{"compound": "Fe₂CoMn₃", "space_group": "P2/m, No. 10", "method": "HSE06", "remark": "not the ground state; doubtful", "average DOS within approximately ±0.2 eV of the Fermi level [states/eV per atom]": 0.776}
{"compound": "Ni4CuIn", "space_group": "F-43m", "method": "LDA", "enthalpy of formation [eV atom⁻¹]": 0.01}